Computed values

compound & symmetry & method & theoretical energy gap [eV] \\
\hline
AlNbCo6 & P4/mmm & LDA & 0.00 \\